{"formula": "OH-terminated amorphous Ta2O5 (4.7 OH nm⁻²)", "case": "etch step *Ta + *OH + HF(g) → *Ta-F + H2O(g) (HF turning OH into H2O), initial-state d(Ta–O) = 1.90, 1.90, 1.90, 2.04, 2.09, 2.10 Å, 1.27 nm² surface cell", "xc": "r2SCAN+rVV10", "remark": "one patch of a glass that a learned potential made; the saddle covers only a later part of the step; the surface is metastable, as it has a lower form; so low a frequency is only rough", "lower limit of the transition-state imaginary vibrational frequency [cm⁻¹]": 143}
{"formula": "Cl/Si0.5Ge0.5(100)-(2×1) at a coverage of one Cl on each dimer atom", "case": "etch step (*Ge)GeCl3 + *Si-Cl → *Ge-*Si + GeCl4(g), where the two that stay were already bonded before the step (GeCl4 leaving, with a neighbour's Cl; once the site has reacted with 2 HCl), Ge–Cl = 2.15/2.15/2.16 Å and Ge–Ge = 2.49 Å at the reacting Ge before scission of its 2.49 Å bond, 1.22 nm² supercell", "xc": "r2SCAN+rVV10", "remark": "includes the strain of a crowded layer; one random arrangement of the alloy; so low a frequency is only rough", "lower limit of the transition-state imaginary vibrational frequency [cm⁻¹]": 159}
{"formula": "H-Ge(111) surface with each top Ge atom singly terminated", "case": "etch step (*Ge)Ge(OH)3 + H2O(g) → *GeH + Ge(OH)4(g) (H2O breaking the last Ge-Ge back bond; once the site has reacted with 2 H2O), A_cell = 1.25 nm²", "xc": "r2SCAN+rVV10", "remark": "so low a frequency is only rough", "lower limit of the transition-state imaginary vibrational frequency [cm⁻¹]": 43}
{"formula": "α-cristobalite SiO2(101) with a single-silanol density of 4.9 nm⁻²", "case": "reaction O-ZrCl(OH)2* + H2O → O-Zr(OH)3* + HCl (co-reactant's ligand exchange; following O-H* + ZrCl4 → O-ZrCl3* + HCl and then O-ZrCl3* + H2O → O-ZrCl2(OH)* + HCl and then O-ZrCl2(OH)* + H2O → O-ZrCl(OH)2* + HCl; the grafted Zr is bonded to one O and one OH of the surface), A_cell = 1.63 nm²", "xc": "r2SCAN+rVV10", "remark": "the saddle may be that of another motion; so low a frequency is only rough", "lower limit of the transition-state imaginary vibrational frequency [cm⁻¹]": 31}